Simulation summary

We ran HSE12 on WCu8 (I4/mmm, No. 139) (in the WNi8 lattice) and found that its near-Fermi-level density of states (DOS, window half-width ≈ 0.2 eV) is 0.314 states/eV per atom.